Calculated properties

Formula & Symmetry & Theory & Result \\
\hline
YZr2 & Cmcm & r2SCAN meta-GGA & ε″ (interband, 0.5 eV) 57; ε″ (interband, 0.75 eV) 49; ε″ (interband, 1 eV) 38; ε″ (interband, 1.25 eV) 31; ε″ (interband, 1.5 eV) 29; ε″ (interband, 2 eV) 26 \\
Co$_{3}$Si & Fm$\bar{3}$m, No. 225 & r2SCAN meta-GGA & ε″ (interband, 0.5 eV) 3.9; ε″ (interband, 0.75 eV) 6.9; ε″ (interband, 1 eV) 8.1; ε″ (interband, 1.25 eV) 8.8; ε″ (interband, 1.5 eV) 8.8; ε″ (interband, 2 eV) 23 \\
VNiB$_{2}$ & Pnma, No. 62 & r2SCAN meta-GGA & ε″ (interband, 3 eV) 16; ε″ (interband, 5 eV) 9.8 \\
YRhPt$_{2}$Si$_{2}$ & P$\bar{3}$m1, No. 164 & r2SCAN meta-GGA & ε″ (interband, 0.5 eV) 32; ε″ (interband, 0.75 eV) 14; ε″ (interband, 1 eV) 16; ε″ (interband, 1.25 eV) 21; ε″ (interband, 1.5 eV) 28; ε″ (interband, 2 eV) 15 \\
Y$_{2}$PdPtAl$_{4}$ & Amm2, No. 38 & r2SCAN meta-GGA & ε″ (interband, 3 eV) 10; ε″ (interband, 5 eV) 8.9 \\
Ag$_{9}$Al$_{2}$Sn & P4/mmm, No. 123 & r2SCAN meta-GGA & ε″ (interband, 0.5 eV) 76; ε″ (interband, 0.75 eV) 32; ε″ (interband, 1 eV) 31; ε″ (interband, 1.25 eV) 22; ε″ (interband, 1.5 eV) 14; ε″ (interband, 2 eV) 7.0 \\
FeCo2 & Cmmm & r2SCAN meta-GGA & ε″ (interband, 3 eV) 18; ε″ (interband, 5 eV) 4.6 \\
Pd2Ag3Au4 & C2/m & r2SCAN meta-GGA & ε″ (interband, 0.5 eV) 83; ε″ (interband, 0.75 eV) 20; ε″ (interband, 1 eV) 9.7; ε″ (interband, 1.25 eV) 8.7; ε″ (interband, 1.5 eV) 12; ε″ (interband, 2 eV) 11 \\
Sr$_{2}$Ir$_{5}$Ge$_{4}$ & Fmmm, No. 69 & r2SCAN meta-GGA & ε″ (interband, 0.5 eV) 41; ε″ (interband, 0.75 eV) 40; ε″ (interband, 1 eV) 32; ε″ (interband, 1.25 eV) 24; ε″ (interband, 1.5 eV) 18; ε″ (interband, 2 eV) 13 \\
rock-salt DyP & - & r2SCAN meta-GGA & ε″ (interband, 3 eV) 8.7; ε″ (interband, 5 eV) 8.7 \\
Ca$_{2}$Au$_{3}$Zn$_{4}$Al & P$\bar{4}$m2, No. 115 & r2SCAN meta-GGA & ε″ (interband, 3 eV) 4.9; ε″ (interband, 5 eV) 5.6 \\
Y$_{2}$Pd$_{2}$Cu & Immm, No. 71 & r2SCAN meta-GGA & ε″ (interband, 3 eV) 8.8; ε″ (interband, 5 eV) 7.0 \\